## a-InGaZnO4 obtained at a quenching rate of 270 K ps⁻¹, In atom (neighbours O at 2.05, 2.06, 2.12, 2.27 and 2.33 Å; nearest metal In at 3.28 Å; 6.58 Å from the defect) at an O vacancy holding one H (charge 0; as H on metal; the missing O was bonded to 2 In and 1 Zn; nearest metals In at 2.0 Å, Zn at 2.1 Å, In at 2.6 Å, Ga at 3.2 Å and Ga at 3.3 Å)
r²SCAN results
remark: not checked against measurements; a learned potential made the glass; it may ionize in a larger cell; this method's Ga and In couplings were 30 to 70% too small in two measured radicals; the isotropic part lacks core polarization; this form is never the stable one in HSE06
isotropic part of the ¹¹⁵In hyperfine tensor: 318 MHz
¹¹⁵In hyperfine coupling tensor principal component (smallest in magnitude): 314 MHz
¹¹⁵In HFCC (intermediate-magnitude principal component): 314 MHz
principal ¹¹⁵In hyperfine coupling constant of greatest magnitude: 327 MHz